- Si dangling bond (backed by three O) with Al in place of the Si near the interface of SiO2 on Si(001), z = 3.1 Å into amorphous SiO2, with z = 0 at interface 1: HISS (remark: one site in one model; shallow levels aren't counted) stable charge across the gap of Si 0.00 e